{"formula": "Ag5Pd2La4", "sg": "P2/m", "case": "(100) face, 14.8 Å thick film", "xc": "vdW-DF-cx", "remark": "doubtful: it includes the strain energy of another functional's geometry", "surface energy per unit area [J m⁻²]": 1.24}
{"formula": "La2NSeF", "sg": "C2/m", "case": "(110) face, 15.1 Å thick film", "xc": "HISS", "remark": "doubtful: it includes the strain energy of another functional's geometry", "surface energy per unit area [J m⁻²]": 0.87}
{"formula": "VMnYSi2", "sg": "I-4m2", "case": "(100) face, 3.8 Å thick film", "xc": "PET-OMat-S (machine-learned potential)", "surface energy per unit area [J m⁻²]": 1.81}
{"formula": "GaIn4AsSb4", "sg": "R3m", "case": "(11-20) face, 9.0 Å thick film", "xc": "DFT (r2SCAN)", "surface energy per unit area [J m⁻²]": 0.44}
{"formula": "SnRa2", "sg": "Fm-3m", "case": "(111) face, 9.8 Å thick film", "xc": "WC", "remark": "doubtful: it includes the strain energy of another functional's geometry", "surface energy per unit area [J m⁻²]": 0.32}
{"formula": "Cu4AuY5", "sg": "P4/mmm", "case": "(110) face, 9.8 Å thick film", "xc": "DFT (r2SCAN)", "surface energy per unit area [J m⁻²]": 1.13}
{"formula": "Li2NiO2", "sg": "P-3m1", "case": "(0001) surface, 4.9 Å film", "xc": "WC", "remark": "doubtful: it includes the strain energy of another functional's geometry", "surface energy per unit area [J m⁻²]": 0.39}
{"formula": "Ni3Fe2Mn5", "sg": "Cmmm", "case": "(110) face, 6.9 Å thick film", "xc": "DFT (PBEsol)", "remark": "doubtful", "surface energy per unit area [J m⁻²]": 2.56}